tetragonal palladium tin telluride (Pd₅SnTe₂) in I4/mmm, no. 139 by HSE => calculated energy band gap 0.00 eV
tetragonal strontium manganese niobium oxide (Sr₂MnNbO₆) in I4/mmm, no. 139 by HSE => calculated energy band gap 2.34 eV
cubic francium silver gallium chloride (Fr₂AgGaCl₆) in Fm3̄m, no. 225 by r2SCAN+rVV10 => calculated energy band gap 1.47 eV
tetragonal Rb₃TeF₈ in I4̄2m, no. 121 by HSE => calculated energy band gap 1.40 eV
NaGeTcO5 in C2/c by HSE => calculated energy band gap 1.06 eV
Ni2Pd2SnSi in P4mm by r²SCAN => calculated energy band gap 0.00 eV
K2BiAlTe4 in I-42m by HSE => calculated energy band gap 1.14 eV
BaPt5Si3 in Cmcm by HSE => calculated energy band gap 0.00 eV